DFT results

La3In4Ge2 in C2/m / HSE06 hybrid DFT / elastic Debye temperature θD: 259.8 K
monoclinic Ti5Pt in No. 12 / DFT (PBEsol) / elastic Debye temperature θD: 359.2 K
orthorhombic V2Ga in No. 63 / DFT-LDA / elastic Debye temperature θD: 485.6 K
NaCd2InS4 in I-42m / DFT (PBEsol) / elastic Debye temperature θD: 206.2 K